Ca₂Rh (Fm3̄m, No. 225), platinum dopant on a rhodium site, 1 in 16 by r²SCAN+SOC -> substitution energy E_sub -1.59 eV
Na₂TcI₆ (R3̄, No. 148), bromine dopant on an iodine site, 1 in 24 by PET-OMAD-S (machine-learned potential) (remark: doubtful: it includes the strain energy of another functional's geometry) -> substitution energy E_sub -0.43 eV
Zr₃RuZn₂ (P3̄m1, No. 164), gold dopant on a zinc site, 1 in 12 by r²SCAN+rVV10 -> substitution energy E_sub -0.28 eV
CrFe₂Al (P4/mmm, No. 123), titanium dopant on a chromium site, 1 in 8 by MS-B86bl (remark: doubtful: it includes the strain energy of another functional's geometry) -> substitution energy E_sub -1.56 eV
Sc₂AgGa₂ (C2/m, No. 12), zirconium dopant on a scandium site (next to 4 Ag and 6 Ga), 1 in 12 by PET-OMAD-S (machine-learned potential) -> substitution energy E_sub 0.19 eV
4H-SnS₂, bismuth dopant on a sulfur site (site 2 of 2), 1 in 16 by rVV10 -> substitution energy E_sub 1.78 eV
BaLaZn₂Si₂ (P3̄m1, No. 164), gallium dopant on a zinc site, 1 in 8 by HSE (remark: doubtful: it includes the strain energy of another functional's geometry) -> substitution energy E_sub -0.38 eV
ordered PbSe₀.₃₇₅Te₀.₆₂₅ (P2/m, No. 10), antimony dopant on a tellurium site (site 1 of 3), 1 in 10 by LDA (remark: doubtful) -> substitution energy E_sub 1.11 eV
Pt₂Te₃ (R3̄m, No. 166), cadmium dopant on a platinum site (next to 3 Pt and 3 Te), 1 in 16 by r²SCAN (remark: doubtful: it includes the strain energy of another functional's geometry) -> substitution energy E_sub 1.12 eV
Pd3Ni3GeSi2 (P31m), Sb substituting for Si, 1 in 6 by PET-OMat-S (machine-learned potential) -> substitution energy E_sub 1.16 eV
Hf₄AlC₂Se (P6̄m2, No. 187), sulfur dopant on a selenium site, 1 in 4 by HSE -> substitution energy E_sub -0.65 eV
Sr2ZrGeO6 (Fm-3m), Al substituting for Ge, 1 in 4 by vdW-DF2 -> substitution energy E_sub -2.86 eV
Hf2Ge (I4/mcm), Bi substituting for Hf, 1 in 16 by HSE (remark: doubtful: it includes the strain energy of another functional's geometry) -> substitution energy E_sub 2.65 eV
TiMo3N4 (P63/mmc), S substituting for N (next to 6 Mo), 1 in 16 by r²SCAN+D3(BJ)-ATM -> substitution energy E_sub 1.59 eV
HgZnSe2 (I-42d), Cu substituting for Hg, 1 in 10 by GGA-PBEsol -> substitution energy E_sub 0.58 eV
AgSO₄ (P1̄, No. 2), bromine dopant on a sulfur site, 1 in 6 by r²SCAN -> substitution energy E_sub 7.80 eV